Simulation summary

| Compound | Case | Method | Remark | O 1s binding energy (referenced to the vacuum level of the adsorbate-free surface, calibrated to one measured line) [eV] | O 1s BE shift from the substrate signal [eV] |
|---|---|---|---|---|---|
| amorphous SiO2 with 4.1 OH per nm² | surface O atom (bonded to Si, and to Hf of the adsorbate; 0.5 Å below the adsorbate-free surface's top heavy atom; one of 2 alike) beside the adsorbed product of the step O-H* + O-HfCl3* → (O)2HfCl2* + HCl (earlier: HfCl4 binds at O-H and loses Cl as HCl), coverage 0.69 per nm² | HSE06 ΔSCF on r2SCAN+rVV10 geometries | its lab check passed, but had no case like this; one small patch, and a learned potential made the glass; the surface is metastable, as it has a lower form; the product may have lower forms | 537.58 | -0.59 |